Computed values

formula  space group  case  method  remark  result
Al3N2P  P3m1  neutral Al vacancy (site 6 of 6), 36-atom cell  GGA-PBE  -  density of states within about 0.4 eV of the Fermi level 0.094 states/eV per atom
rocksalt CrN  -  (110) face, 4.3 Å thin film  GGA-PBEsol  not the ground state  surface energy 2.25 J/m²
VW2  -  (001) film, about 13 Å thick ({110} on the underlying cubic axes), with Cr for the outermost W  WC  -  theoretical band gap 0.00 eV
monoclinic IrNi₃Si₄  No. 6  -  GGA-PBEsol  -  density of states within about 0.4 eV of the Fermi level 0.284 states/eV per atom
D022-Ga₃Ti  No. 139  (100) face, 7.5 Å thin film  RPBE  -  work function 4.24 eV
monoclinic CoGeNiSi  No. 11  (010) face, 4.9 Å thin film  GGA-PBE  -  work function 4.42 eV
MnFeNi  P3m1  (11-20) surface, 3.6 Å film  MACE-MPA-0 (machine-learned potential)  -  surface energy 2.26 J/m²
SnGeBi4Te8  Cm  -  PBEsol+D3(BJ)  doubtful: the gap is so narrow that the bands may be inverted  hole mass (harmonic mean over directions) 0.144 m_e